Computed values

Q: What does r²SCAN+rVV10 give for a (111̄)-oriented BeP₂ surface (space group No. 15)?
A: The ionisation energy is 5.18 eV.